First-principles data

With HSE06, we obtain for Ga on Al's site next to Y on Al's site in wurtzite AlN (space group P63mc) (charge +1, spin 1/2, about C1 symmetry, nucleus: N with 2 Al at 1.91 to 1.95 Å, 1 Ga at 1.97 Å and 1 Y at 2.20 Å, with the most spin) a smallest-magnitude principal value of the ¹⁴N hyperfine tensor of -6.06 MHz, a principal component of A(¹⁴N) with the second-largest magnitude of -6.52 MHz, a largest-magnitude principal value of the ¹⁴N hyperfine tensor of 93.0 MHz and a core-polarization contribution to the ¹⁴N isotropic hyperfine coupling constant of -33.2 MHz.